DFT results

RhCl(PF3)2(a) + AlH3(a) → Rh(PF3)2(a) + AlH3Cl(a) on a Rh(111) surface was studied in RPBE//rev-vdW-DF2, where its activation energy relative to the separately adsorbed reactants equals 0.33 eV.
the reaction MoF* + H* → Mo* + HF* on Mo(321) was studied in RPBE//rev-vdW-DF2, where its activation energy relative to the separately adsorbed reactants equals 2.30 eV.
the reaction Ru(cymene)(chd)* + O* → Ru(chd)* + cyclo[C(CH(CH3)2)CH(O)CHC(CH3)CHCH]* on Ru(0001) (chd: 1,3-cyclohexadiene, cymene: p-cymene) was studied in RPBE//rev-vdW-DF2 (remark: only an estimate, as no saddle converged), where its activation energy relative to the separately adsorbed reactants equals 1.18 eV.
Within rev-vdW-DF2, the conversion of adsorbed AlH(CH3)2 and adsorbed ScBr3 into adsorbed AlH(CH3)2Br and adsorbed ScBr2 on Al/Sc-terminated Al3Sc(111) (remark: this method missed its lab check; the saddle is only one stage's, and another may be higher; DFT didn't follow the whole path; the top lies below the separated reactants or products) is found to have an activation energy relative to the separately adsorbed reactants of 0.76 eV.